PET-OMat-S (machine-learned potential) run on W6PtCu (No. 200) (remark: without LO-TO splitting) finished: highest Γ-point phonon frequency = 246 cm-1